First-principles data

Q: What does DD-RSH-CAM give for Au_i in Al7BN8 [Cm, #8] (atomically ordered alloy)?
A: The Au–N nearest-neighbour bond length for charge +3 is 2.00 angstrom, the Au–N nearest-neighbour bond length for charge +2 is 2.03 angstrom, the Au–B nearest-neighbour bond length for charge +1 is 1.97 angstrom, the Au–B nearest-neighbour bond length for charge -1 is 1.94 angstrom, the Au–B nearest-neighbour bond length for charge -2 is 1.95 angstrom and the Au–B nearest-neighbour bond length for charge -3 is 1.97 angstrom.

Q: What does HSE06 hybrid DFT give for Au_i in anosovite-type Ta3N5 (remark: this charge state isn't settled)?
A: The Au–N nearest-neighbour bond length for charge +3 is 2.08 angstrom and the Au–N nearest-neighbour bond length for charge +1 is 2.10 angstrom.